First-principles data

Compound  Theory  Remark  Thermochemical threshold energy at 0 K [eV]
gas-phase dissociative ionization e⁻ + SnCl4(SMe2) → SnCl4⁺ + Me2S + 2 e⁻  ωB97M-V//ωB97X-D3(BJ)  not checked against measurements  11.75
gas-phase dissociative ionization e⁻ + GaH3(PMe3) → GaH2(PMe3)⁺ + H + 2 e⁻  ωB97M-V//ωB97X-D3(BJ)  not checked against measurements  8.67